With SCAN, we obtain for InAl4As4Sb (R3m, No. 160) (biaxial ε∥ = -1%, (0001) plane) a harmonic mean of the directional hole effective masses of 0.255 m_e.
Calculations on Mg3MoN4 (Pmn21, No. 31) (biaxial ε∥ = +0.75%, (010) plane) with PBEsol (remark: doubtful) yield a harmonic mean of the directional hole effective masses of 1.684 m_e.
With rev-vdW-DF2, we obtain for CBrN (Imm2) a harmonic mean of the directional hole effective masses of 1.446 m_e.
Calculations on Sc2Si4O11 (P-1, No. 2) (+0.8% uniaxial deformation along [100]) with rev-vdW-DF2 (remark: doubtful) yield a harmonic mean of the directional hole effective masses of 5.995 m_e.